Calculated properties

zinc-blende boron phosphide in F4̄3m, at a pressure of 6 GPa
functional: hybrid DFT (HSE06)
calculated band gap: 2.0 eV
measured: BP (adamantine, F-43m) at ambient pressure: band gap 2.0 eV (300 K)

Mg4SnSi in P4/mmm
functional: hybrid DFT (HSE06)
calculated band gap: 0.2 eV

Be2C in Fm-3m, +1.6% biaxial strain in the (001) plane, other dimensions held
functional: HSE06@PBE
calculated band gap: 1.7 eV

CaCN2 in R-3m
functional: PBE0@PBE
calculated band gap: 5.6 eV

fluorite-type strontium chloride in Fm3̄m, +1% biaxial strain parallel to (001)
functional: RPBE
calculated band gap: 5.7 eV
measured: unstrained SrCl2 (Fm-3m): band gap 7.5 eV

NaCl-type barium monoxide
functional: GW (G0W0 from PBE)
calculated band gap: 3.1 eV
measured: band gap 4.0 eV (rocksalt)

NiAs-type nickel antimonide
functional: hybrid DFT (HSE06)
calculated band gap: 0.0 eV

RuTaN in P4/nmm
functional: revTPSS
calculated band gap: 0.0 eV